Computed values

Si [Fd-3m], Si PKA, PKA coordinated by 4 Si, 144-atom supercell, 0 K, recoil direction [-0.6 1 -0.49], 18° from the direction to a bonded neighbor, impact parameter 0.7 Å with the Si atom 2.2 Å ahead, single trajectory, PKA energy 14.3 eV by r2SCAN molecular dynamics -> kinetic energy of the primary knock-on atom at 37.55 fs 0.20 eV, kinetic energy of the primary knock-on atom at 55.81 fs 0.40 eV